ωB97X-D3(BJ) predicts that gaseous Al(OMe) (name: methoxoaluminium) has a zero-point vibrational energy (ZPVE) of 1.133 eV, a min. harmonic vib. freq. of 104 cm^-1 and a max. harmonic vib. freq. of 3102 cm^-1.
ωB97X-D3(BJ) predicts that gaseous ZrClBr2 (name: dibromochlorozirconium) has a zero-point vibrational energy (ZPVE) of 0.074 eV.